Calculated properties

Calculations on Ba₂RhPd [R3m, #160] (+1.5% [11̄00] uniaxial strain) with r2SCAN meta-GGA yield an average DOS within approximately ±0.2 eV of the Fermi level of 0.549 states/eV per atom, an average electron speed at the Fermi level of 3.046 10⁵ m/s, a strain energy per atom of 1.230 meV/atom and an applied uniaxial stress (σ > 0 for tension) of 0.679 GPa.